Calculated properties

TiPtO<sub>4</sub> in I4<sub>1</sub>md, No. 109, (100) surface plane, 9.7 Å film; PBEsol; E<sub>vac</sub> − E<sub>F</sub>: 6.77 eV